{"formula": "RbNaPtF6", "sg": "P312, #149", "xc": "GGA-PBEsol", "remark": "without LO-TO splitting", "highest phonon wavenumber at q = 0 (without LO–TO splitting) [cm-1]": 578}